DFT results

When Y4SbTe3 (Pm-3m) is calculated with r2SCAN+rVV10, the Drude plasma frequency is 4.98 eV, the rms Fermi velocity ⟨v_F²⟩^(1/2) is 7.60 ×10⁵ m/s and the ρ0 × λ is 15.6 ×10⁻¹⁶ Ω m².
We ran DFT-r2SCAN on LiNa5O2Se (P4/mmm) and found that its energy separation between the two highest valence bands is 0.00 eV.
We ran r2SCAN+rVV10 on C16H12N8Zn (C2/c) and found that its minimum C–H interatomic distance is 1.08 angstrom, its minimum C–N interatomic distance is 1.17 angstrom, its nearest-neighbour C–C distance is 1.38 angstrom and its minimum Zn–N interatomic distance is 2.11 angstrom.
We ran r2SCAN + SOC on C15H10BBrF2N2 (P-1) and found that its r²SCAN energy gap with spin-orbit interaction is 1.78 eV.
We ran DFT-r2SCAN on Cu3Au4 intermetallic (C2/m) and found that its ε′(633 nm) is -11 and its imaginary part of the dielectric function at 633 nm is 8.3.
When CaLaNiAu intermetallic (Amm2) is calculated with DFT-r2SCAN, the Drude plasma frequency is 3.77 eV, the rms Fermi velocity ⟨v_F²⟩^(1/2) is 4.16 ×10⁵ m/s, the ρ0 × λ is 15.7 ×10⁻¹⁶ Ω m², the ωp,min is 2.88 eV, the maximum plasma frequency is 4.22 eV and the product of bulk resistivity and mean free path (ρ0λ) along the optimal axis is 13.6 ×10⁻¹⁶ Ω m².
When In4CdSb4S (R3m) is calculated with r2SCAN+rVV10, the average Bader volume per Cd atom is 25.1 Å³, the average Bader volume per In atom is 26.6 Å³, the average Bader volume per Sb atom is 40.9 Å³ and the average Bader volume per S atom is 33.5 Å³.
When Pt2AgZn2 intermetallic (P4/mbm) is calculated with DFT-r2SCAN, the number of electrons in occupied 5d states per Pt atom is 9.3, the mean energy of the filled platinum 5d states measured from the Fermi level is -3.14 eV, the number of electrons in occupied 4d states per Ag atom is 9.9, the mean energy of the filled silver 4d states measured from the Fermi level is -4.53 eV, the number of electrons in occupied 3d states per Zn atom is 10 and the mean energy of the filled zinc 3d states measured from the Fermi level is -7.21 eV.